DFT results

r2SCAN+rVV10 run on initially clean GaN(101̄0) with 6.1 adsorbed HF molecules per nm², cell area 0.99 nm² finished: initial mean Bader charge of surface N later bonded to 1 added H = -1.59 e, mean net atomic charge (Bader) after modification, surface N with 1 added H neighbours = -1.51 e, avg. N-Ga back bond length, surface before modification, intact bonds, surface N with 1 added H = 1.858 angstrom, average length of the unbroken N–Ga back bonds after surface modification, for surface N atoms with 1 added H attached = 1.941 angstrom
optB88-vdW//rev-vdW-DF2 run on NH₃ adsorbed on the Ir(211) surface (remark: the same calculation in rev-vdW-DF2 missed its lab check on binding energies) finished: harmonic free energy of adsorption at 10 Pa and 200 °C = -0.28 eV, harmonic free energy of adsorption at 10 Pa and 300 °C = -0.06 eV, harmonic free energy of adsorption at 10 Pa and 400 °C = 0.15 eV
r2SCAN+rVV10 on rev-vdW-DF2 geometries run on α-Al₂O₃ (surface orientation (0001), no adsorbates), ordered monolayer of the carboxylic acid C7H6O2 (R-COOH → RCOO* + H*, R = phenyl, H* on a surface anion), molecular coverage 2.56 nm⁻², 1 per periodic cell (remark: this kind of calculation missed its lab check; such changes were mostly too negative) finished: work function change upon coating (vacuum level shift, no band bending) = -0.28 eV
HSE06 on r2SCAN geometries run on amorphous InGaZnO₄ cooled from the melt at 270 K/ps, O atom (bonded to 1 In and 2 Ga; to 2 In and 2 Ga without the defect; 2.45 Å from the defect) at interstitial H (charge -1; as a hydroxyl; nearest metals Zn at 2.4 Å, Ga at 2.4 Å, Ga at 2.8 Å, Ga at 3.4 Å and Ga at 3.6 Å) (remark: such values missed their lab check; a learned potential made the glass; metals trap two of the electrons, and in HSE06 such forms are almost never as stable as charge +1; includes a lasting rearrangement of the glass) finished: C_Q (e²qQ/h) of ¹⁷O = 4.04 MHz
RPBE//rev-vdW-DF2 run on SiH₃OH* → SiH₃* + OH* on Mo(111) (remark: it probably has a faster way to split; only an estimate, as no saddle converged) finished: activation barrier relative to the adsorbed reactant = 0.13 eV, transition-state level on the energy profile, with the gas-phase reactant as zero = -0.95 eV
rev-vdW-DF2 run on the reaction Co(CO)3(NO)(g) + 2/3 Si3H8(g) → CoSi2(s) + 3 CO(g) + 1/6 H2(g) + NH3(g) + H2O(g) (remark: this method missed its lab check, putting depositions too far uphill) finished: ΔE_rxn (electronic) = -2.25 eV, Gibbs free energy of reaction at 200 °C and 1 bar partial pressure of each gas = -4.07 eV, Gibbs free energy of reaction at 300 °C and 1 bar partial pressure of each gas = -4.49 eV, Gibbs free energy of reaction at 400 °C and 1 bar partial pressure of each gas = -4.90 eV
HSE run on hafnon (hafnium(IV) silicate), hafnium-site vacancy, charge +1, spin 1/2, about C1 symmetry, nucleus: Hf with 8 O at 2.05 to 2.38 Å, 2.34 Å from the atom with the most spin (remark: the state is in doubt; the isotropic part lacks core polarization) finished: isotropic component of the ¹⁷⁷Hf hyperfine tensor = -12.4 MHz, axial part (A∥ − A_iso)/2 of the ¹⁷⁷Hf hyperfine tensor = -0.57 MHz
HSE06-D3(BJ)//r2SCAN+rVV10 with a ωB97M-V cluster correction run on Si(110), with one H on each top Si atom, etch step (*Si)(*SiH)2SiF + HCl(g) → (*Si)(*SiH)SiClF + *SiH2 (HCl breaking the Si-Si chain bond), 1.25 nm² cell (remark: not checked against measurements) finished: E_ads of the reactant (negative if bound) = -0.22 eV, energy of the product state with respect to the non-interacting reactants = 0.00 eV
r²SCAN run on alpha-quartz silicon(IV) oxide, silicon-site boron complexed with oxygen-site carbon, most stable configuration of each charge state (remark: its two charges lie on unlike sites or axes; not checked against measurements) finished: (0/-) defect level above the top of the valence band = 4.26 eV, pressure derivative of the (0/-1) level position above the valence-band maximum = 45 meV/GPa, pressure coefficient of the depth of the (0/-1) charge transition level below the conduction band edge = 48 meV/GPa
r2SCAN-D4//ωB97X-D3(BJ) run on gas-phase dissociative electron attachment e⁻ + Hf(NEt2) → Hf + NEt2⁻ (remark: not checked against measurements; an atom's spin-orbit lowering may be too small) finished: Eth (thermochemical, 0 K) = 3.20 eV
GGA-PBEsol run on P21/c ZrO₂ with 9.38% of the cations replaced by Co, charge-balanced by O vacancies at 4.69% site concentration, unstressed, disorder represented by a single Zr₂₉Co₃O₆₁ quasirandom cell finished: orientationally averaged static dielectric constant, clamped cell = 19.7, smallest principal component of the clamped static dielectric tensor = 17.3, ε2^S (static, ε1^S ≤ ε2^S ≤ ε3^S, principal values) = 20.6, greatest principal value of the static relative permittivity tensor at zero strain change = 21.3
r²SCAN run on hcp Ru Σ13 (314̄0)[0001] symmetric tilt grain boundary containing Ta, Γ = 1/0.83 atoms/nm² (remark: only its sign was checked against measurements; the host has moments that may be an artifact) finished: ΔW_sep per solute atom (Rice-Wang), as-cleaved solute site, negative for embrittlement = 0.58 eV, areal change in separation energy caused by the solute, with no solute rearrangement to other sites on the fracture surface = 0.11 J/m²
PBEsol ΔSCF on HSE06 geometries run on SiO₂ on strained Si₀.₇₅Ge₀.₂₅(001) lattice-matched in plane to Si, Si atom (bonded to 3 Si at 2.35 Å and 1 Ge at 2.38 Å; 8.9 Å into the Si0.75Ge0.25 from the interface) in a stack (remark: atoms' shifts narrowly missed their lab check; one small model of the interface; the alloy is an ordered stand-in; the frozen core made Si's shifts 12% too large in test molecules) finished: Si 2p core-level shift with respect to the mean binding energy in the Si₀.₇₅Ge₀.₂₅ interior = -0.01 eV, silicon 2p binding energy shift excluding final-state effects, measured from the average line inside the Si₀.₇₅Ge₀.₂₅ = -0.01 eV, final-state contribution to the Si 2p core-level shift relative to the mean line inside the Si₀.₇₅Ge₀.₂₅ = 0.00 eV
r²SCAN run on Heusler Ni₂TaGa, cell and coordinates from the r²SCAN meta-GGA (remark: the lattice has imaginary phonons at 295 K in one or more functionals) finished: vF (Fermi-surface average) = 4.41 ×10⁵ m/s
r2SCAN on PBEsol geometries run on W (Im-3m), randomly placed Si atoms on W sites, 3.0 per 100 lattice sites finished: approximate W share of the projected DOS at the Fermi level = 100 %, approximate Si share of the projected DOS at the Fermi level = 0.0 %
r2SCAN-D4//ωB97X-D3(BJ) run on gas-phase electron-impact dissociative ionization e + ZrH₂F₂ → ZrHF₂⁺ + H + 2e (remark: not checked against measurements) finished: Eth (thermochemical, 0 K) = 10.73 eV
LC-ωPBE-D3(BJ)/SMD//B3LYP-D4 run on formation of Si(OH)₃(ONH₂) and SiH₃(OH) from NH₂OH and Si(OH)₃(OSiH₃) in aqueous solution, non-ionized species at 1 mol·L⁻¹ in pure water, solvent not modeled explicitly (remark: checked against only a few measurements) finished: Gibbs free energy of reaction at 25 °C = 22.3 kJ/mol
PBEsol + Boltzmann transport run on B2 LuPd (remark: the same calculation in r2SCAN missed its lab check; the phonons aren't converged) finished: resistivity due to electron-phonon scattering at 295 K = 7.91 μΩ-cm, resistivity due to electron-phonon scattering at 373 K = 10.1 μΩ-cm, resistivity due to electron-phonon scattering at 673 K = 18.2 μΩ-cm
r²SCAN run on amorphous In-Ga-O with In:Ga = 2:1, O atom (of those within 4 Å) whose 1s level changes most at interstitial H (charge -1) (remark: such values missed their lab check; a learned potential made the glass; some sites include a lasting rearrangement of the glass; most sites probably have a lower form) finished: ¹⁷O C_Q magnitude (mean of 8 sites) = 4.28 MHz, ¹⁷O NMR quadrupolar coupling magnitude abs(C_Q), lowest of 8 sites = 2.39 MHz, greatest magnitude of C_Q = e²qQ/h for ¹⁷O among 8 sites = 5.95 MHz, site-to-site variation in the absolute ¹⁷O quadrupole coupling constant C_Q (1σ, 8 sites) = 1.11 MHz
one-shot HSE06 on r2SCAN+rVV10 orbitals and geometries run on freestanding HfO₂ membrane with (1̄11) faces and 8 cation layers, derived from the monoclinic P21/c polymorph, 4 O replaced by 2 F apiece on each surface per 44 Å² cell (remark: not checked against measurements) finished: surface energy γ (mean of both faces, relative to the crystal and free HF and H2O at 0 K) = -0.9 J/m², ΔE vs. bulk m-phase (P21/c) and free HF and H₂O at 0 K = -153.2 meV per cation, energy of the exchange reaction between the bare film and HF, evolving H₂O, per O replaced by 2 F (negative if exothermic) = -1.380 eV, IE shift vs. bare film (from bulk Ev, avg. of both faces) = 2.68 eV
HSE run on beta-trisilicon tetranitride, silicon-site aluminum complexed with a nitrogen-site vacancy, charge -1, spin 1/2, on the N site with 3 Si at a mean 1.73 Å, about Cs symmetry, nucleus: Al with 3 N at 1.87 to 1.89 Å, part of the defect, 2.72 Å from the atom with the most spin finished: ²⁷Al CQ = 3.12 MHz, η_EFG = 0.49, integrated spin magnetization in the atom's Voronoi volume = 0.089 electrons, atomic s spin population ρs (PAW sphere) = -0.005 electrons, local p-channel spin population (PAW-sphere projection) = 0.009 electrons, atomic d spin population ρd (PAW sphere) = 0.016 electrons
HSE06 on r2SCAN geometries run on amorphous indium gallium zinc oxide with an atomic ratio of In:Ga:Zn = 1:4:1, O atom (of a hydroxyl; neighbours Ga at 2.01 Å (which has 5 O), Ga at 2.11 Å (6 O), In at 2.25 Å (5 O); H at 0.991 Å; 0.99 Å from the defect) at an O vacancy holding two H (charge +2; as one H on metal and a hydroxyl; the missing O was bonded to 3 Ga; nearest metals Ga at 1.8 Å, Ga at 2.4 Å, Ga at 2.8 Å, Ga at 2.9 Å and Ga at 3.1 Å) (remark: such values missed their lab check; a learned potential made the glass) finished: C_Q (e²qQ/h) of ¹⁷O = -3.93 MHz, quadrupolar asymmetry = 0.66
GGA-PBEsol run on Al-rich anti-phase boundary on the (1 1 1) plane with translation vector 1/2[1 1̄ 1] in ScAl (CsCl structure) (remark: not checked against measurements) finished: antiphase boundary energy at the chemical potential of elemental Al = 0.464 J/m²
LAK run on La substituting for Hf in a stack of monoclinic HfO₂(010) sandwiched between Mo(110) electrodes with 5.6 extra O atoms/nm², in monoclinic HfO₂, 5.3 Å from the outermost electrode layer at interface 1, site with 7 O nearest neighbours, areal density 9.4×10¹³ cm⁻² (remark: one site in one model; not checked against measurements) finished: formation energy at the electrode Fermi level, referenced to dhcp La and hcp Hf = 1.58 eV